| Formula | System | Method | Remark | Result |
|---|---|---|---|---|
| the reaction AlH2(N(CH3)3)* → AlH(N(CH3)3)* + H* on Al-terminated Al3Ti(110) | - | RPBE//rev-vdW-DF2 | - | barrier height from the adsorbed reactant to the transition state 0.51 eV |
| Al,Si-codoped polar orthorhombic (Pca2_1) Hf$_{0.5}$Zr$_{0.5}$O$_{2}$ with Al on 6.25% and Si on 3.12% of the cation sites and compensating vacancies on 1.56% of the O sites | stress-free, one Zr$_{15}$Hf$_{14}$Al$_{2}$SiO$_{63}$ SQS, monodomain, 1 = long axis, 3 = polarization direction with fluorite as the nonpolar reference | GGA-PBEsol | not checked against measurements | elastic tensor component C$_{11}$ 294 GPa; elastic tensor component C$_{22}$ 374 GPa; elastic tensor component C$_{33}$ 385 GPa; elastic tensor component C$_{23}$ 135 GPa; elastic tensor component C$_{13}$ 96 GPa; elastic tensor component C$_{12}$ 120 GPa |
| gaseous BMe2(OSiH3)⁺ | doublet, cation of: dimethyl(siloxy)borane | ωB97X-D3(BJ) | - | highest Hirshfeld spin population on one methyl ligand 0.38; Hirshfeld spin population on the siloxo ligand 0.18 |
| amorphous WO$_{3}$ slab with a surface OH density of 4.1 per nm², modeling the native oxide on tungsten | reaction MoCl5 → MoCl4* + Cl* at a full inhibitor layer of bis(dimethylamino)dimethylsilane (bound by SiMe2(NMe2)2 + 2 H* → SiC4H13N* + C2H7N; 2.0 per nm²), A = 1.46 nm² per cell | rev-vdW-DF2//r²SCAN+rVV10 | not checked against measurements; from a constrained structure, not a true saddle; one patch of a glass that a learned potential made; other bonds change too; the reference layer relaxed to a lower form | energy of the transition state with respect to the separated reactants -0.11 eV; shift of the transition-state energy by the inhibitor, inhibited less uninhibited surface, each at its best site 0.44 eV |
| amorphous HfO2 with 6.7 OH per nm² | reaction C4H10N* + H* → BuNH2 at a full inhibitor layer of butylamine (bound by BuNH2 + OH* → C4H10N* + H2O; 4.2 per nm²), 1.19 nm² cell | transition-state theory on HSE06-D3(BJ)//r²SCAN+rVV10 | r2SCAN+rVV10 missed its lab check on layers' densities and losses; one patch of a glass that a learned potential made | log10(r$_{net}$ / s⁻¹) per site at 150 °C, competing reactions neglected 5.2; log10(r$_{net}$ / s⁻¹) per site at 250 °C, competing reactions neglected 6.7; log10(r$_{net}$ / s⁻¹) per site at 350 °C, competing reactions neglected 7.6; log10(r$_{net}$ / s⁻¹) per site at 450 °C, competing reactions neglected 8.3 |
| reaction SiBr* → Br* + Si* on Si-terminated C49-TiSi2(021) (axes a < c < b) | - | RPBE//rev-vdW-DF2 | not checked against measurements | reaction energy E$_{rxn}$, non-interacting separate adsorbates 0.01 eV |
| reaction CH2C(C)CH* → CH2CC* + CH* on Al-terminated RuAl(100) precovered with 1.9 tmm per nm² | 1.07 nm² cell, tmm: trimethylenemethane | r²SCAN+rVV10//rev-vdW-DF2 | not checked against measurements | reaction energy E$_{rxn}$, non-interacting separate adsorbates 0.08 eV |
| amorphous InGaZnO4 of low density (4.75 g/cm³) | O atom (bonded to 2 Ga and 1 Zn; 3.11 Å from the defect) at interstitial H (charge +1; as a hydroxyl; nearest metals Ga at 2.4 Å, In at 2.6 Å, Zn at 2.8 Å, Ga at 3.2 Å and Zn at 3.3 Å) | LAK on r²SCAN geometries | such values missed their lab check; a learned potential made the glass | ¹⁷O C_Q 3.71 MHz |